{"compound": "orthorhombic NbWCSi", "space_group": "Pmm2", "method": "PET-OMat-S (machine-learned potential)", "enthalpy of formation [eV/atom]": -0.06}
{"compound": "defect chalcopyrite cadmium gallium telluride", "method": "HSE06@PBE", "computed direct gap Eg,dir [eV]": 1.855}
{"compound": "tetragonal TaZrC₂", "space_group": "P4/mmm", "system": "periodic 1/1 multilayer", "method": "DFT (PBEsol)", "volume per atom [Å^3/atom]": 11.7}
{"compound": "rhombohedral zinc silicon nitride", "space_group": "R-3m", "method": "DFT (PBEsol)", "remark": "without LO-TO splitting", "ω_max(Γ) [cm-1]": 725}